When NbFe2Rh3 in P4/mmm is calculated with DFT-r2SCAN, the mass density is 10.29 g/cm3, the energy relative to the most stable decomposition products is 56 meV per atom, the energy of cohesion is 5.68 eV atom⁻¹ and the N(E_F) is 0.66 per eV per atom. As measured, AgGaS2 (I-42d) has a band gap of 2.73 eV. We ran DFT-HSE06 on AgGaS2 in P3m1 and found that its theoretical E_g is 1.79 eV.